- MgLa2GeO6 (R-3), C substituting for O, 16.7% C: DD-RSH-CAM calculated energy gap between occupied and unoccupied states 2.013 eV, total magnetic moment per cell 2 Bohr magnetons, largest local magnetic moment (spin contribution) 1.073 Bohr magnetons
- intermetallic ScPt2Zn (110) (No. 123), 4.7 Å thick film: hybrid DFT (HSE06) (remark: doubtful: it includes the strain energy of another functional's geometry) specific surface energy 1.2 J/m2
- LiMgInO3 (lithium magnesium indium oxide) (No. 44), (010) surface, 6.4 Å thick film: MGGAC electron affinity 2.6 eV
- ordered Sn2HgSe0.5STe1.5 (No. 6): DFT (r2SCAN) optical absorption threshold at 10 per micron 1.215 eV, optical reflectivity at a wavelength of 589 nm 47.60 %, real refractive index (589 nm) 3.810, Im(ñ) at 589 nm 2.439, real refractive index (193 nm) 1.325, Im(ñ) at 193 nm 1.810
- intermetallic Ag5In4 (No. 2), neutral indium-site vacancy (next to 9 Ag and 3 In), 36-atom simulation cell, In-rich chemical potentials: DFT (PBEsol) defect formation energy 0.6 eV
- ordered BeSn0.5Ge0.5P2 (100) (No. 82), 13.2 Å thick film: DFT (PBEsol) (remark: doubtful: the cells may differ in a second way, such as a distortion that only some of them made, so their differences needn't come from the stated change) electron affinity 5.0 eV
- MgSnF6 (R-3), (11-20) surface, 13.3 Å film: hybrid DFT (HSE06) ionization potential (IP) 11.2 eV
- zircon-type ScVO4 (110), 7.2 Å thick film: r²SCAN+D3(BJ)-ATM ionization potential (IP) 8.0 eV
- Pd6S (palladium sulfide) (No. 163), nickel dopant on a palladium site, 1/36 substitution: DFT (r2SCAN) electronic DOS in a window of about ±0.4 eV centered on the Fermi energy 0.612 states/eV per atom
- KTcO3 (potassium technetium oxide) (No. 11), (001) surface, 6.5 Å thick film: SevenNet-l3i5 (machine-learned potential) specific surface energy 0.1 J/m2
- intermetallic TiRh2Al (100) (No. 139), 4.1 Å thick film: DFT (PBEsol) specific surface energy 2.3 J/m2
- YIrO5 (yttrium iridium oxide) (No. 15), fluorine dopant on an oxygen site (site 1 of 3), 1/20 substitution: DFT (PBEsol) substitutional energy -1.4 eV